Calculated properties

- A15 Zr3Au: MACE-MPA-0 (a learned potential that was trained on PBE), at its own relaxed structure and not DFT's formation energy from the elements -0.4 eV atom⁻¹